Simulation summary

formula & symmetry & case & theory & local spin population from Voronoi analysis [electrons] \\
\hline
diamond cubic Si & Fd$\bar{3}$m, cubic & H interstitial complexed with a substitutional Pd impurity, charge 0, spin 1/2, about C1 symmetry, nucleus: Si with 4 Si at 2.34 to 2.36 Å, 5.97 Å from the atom with the most spin & PBEsol on HSE06 geometries & 0.033 \\